Computed values

Calculations on an ordered monolayer of the amine C4H11N (R-NH2 → RNH2*, R = butyl) on pristine (0001) facet of Co (coverage 3.81 molecules nm⁻², 1 per surface cell) with optB88-vdW on rev-vdW-DF2 geometries (remark: not checked against measurements; uncertain by about 0.2 μB) yield an adsorbate-induced shift in the spin moment of the FM slab of -0.3 μB per molecule.